Computed values

- rhombohedral Li₃NbSeTe₃ (R3m): DFT (r2SCAN) formation energy -0.79 eV per atom
- tetragonal cadmium carbodiimide (I-4m2): M06-SX calculated band gap 3.47 eV
- orthorhombic HfMn₃Ti₂V₆ (Immm): WC (remark: doubtful: it includes the strain energy of another functional's geometry) formation energy -0.12 eV per atom
- monoclinic AlB₂Ga₂P₅ (Cm): MACE-MPA-0 (machine-learned potential) shear modulus (Hill average) 45.92 GPa, Young's modulus (Hill average) 117.3 GPa, Poisson's ratio (Hill average) 0.277, Vickers hardness (empirical estimate) 6.935 GPa, longitudinal speed of sound in a polycrystal 6.614 km/s, transverse speed of sound in a polycrystal 3.675 km/s
- GePtS3Se (C2/m): DFT-PBEsol formation energy -0.40 eV per atom
- trigonal IMgNSr (P-3m1): DFT (r2SCAN) (remark: doubtful) hole mass (harmonic mean over directions) 3.556 m_e
- monoclinic GaISe (C2/m): r2SCAN+D3(BJ) lattice constant a 15.07 Å, lattice constant b 3.918 Å, lattice constant c 7.072 Å, density 4.784 g/cm³, mean distance to the nearest neighbour 2.477 Å, mean distance from Ga to its 4 nearest neighbours 2.477 Å; vs experiment: GaISe (phase not stated): density = 4.23 g/cm³
- monoclinic AlAs₂Ga₃InSb₃ (Cm), at 6 GPa: hybrid DFT (HSE06) lowest optical phonon at the zone centre (negative if imaginary) 36.48 cm⁻¹
- hcp K (P63/mmc): DFT-PBEsol lowest optical phonon at the zone centre (negative if imaginary) 30.21 cm⁻¹
- orthorhombic CdMgO₄Zn₂ (Amm2): DFT (r2SCAN) electron effective mass 0.23 electron masses
- InCu3O2 (R-3m), at 10 GPa: DFT-PBEsol (remark: doubtful) lattice constant c 9.624 Å, shortest distance from O to its first shell of neighbours 1.821 Å, longest distance from O to its first shell of neighbours 1.821 Å
- tetragonal AgCo₂Ni₃ (P4/mmm), -1.5% biaxial strain in the (001) plane: EAM (force field) lowest optical phonon at the zone centre (negative if imaginary) 70.66 cm⁻¹
- trigonal C₄MoSiV₂ (P3m1): DFT (LDA) density of states within about 0.2 eV of the Fermi level 0.520 states/eV per atom
- tetragonal Au₄Ti (I4/m), +1.5% uniaxial strain along [100]: EAM (force field) energy relative to the unstrained cell 0.561 meV/atom, uniaxial stress, positive in tension 0.674 GPa
- monoclinic BaO₈P₂Si (C2/m): rSCAN calculated smallest direct gap 6.232 eV
- tetragonal HfLuO₆Ta (P4₂nm): DFT-PBEsol electron effective mass 1.52 electron masses
- monoclinic Mg₂N₄TaV (P2/m): DFT-PBEsol (remark: without LO-TO splitting) highest zone-center phonon 694 cm⁻¹
- GeSiC (Cm): DFT (r2SCAN) formation energy 0.37 eV per atom
- VZrPtS6 (P3m1): HSE06+D3(BJ) volume 18.6 Å³ per atom
- tetragonal La₂NScSn (P4/mmm), on the lattice of La2YSnN: SCAN density of states within about 0.2 eV of the Fermi level 0.934 states/eV per atom
- monoclinic Br₃ClGe₂La₄ (Cm): DFT (r2SCAN) calculated smallest direct gap 0.612 eV
- MgZrPdAl (F-43m): HSEsol+SOC density of states within about 0.2 eV of the Fermi level 0.370 states/eV per atom, mean Fermi velocity 6.218 10⁵ m/s
- cubic Ir₂Te₄Zn (Fd-3m): DFT-PBEsol electron effective mass 0.29 electron masses
- Hf2InC MAX phase (P63/mmc): DFT (r2SCAN) density of states within about 0.2 eV of the Fermi level 0.236 states/eV per atom